Simulation summary

r2SCAN ΔSCF on r2SCAN+rVV10 geometries predicts that a surface Zn atom (bonded to 4 O; 1.2 Å below the adsorbate-free surface's top heavy atom; one of 3 alike) beside reacted B2H6 (rearranged) on hydroxylated wurtzite ZnO(0001), with 5.6 bridging OH per nm² (coverage 0.92 per nm²) (remark: its lab check passed, but had no case like this; the slab has an unscreened polarization field; other products may be lower) has a final-state (screening) part of the Zn 2p3/2 shift (relative to the substrate's own line) of 0.20 eV.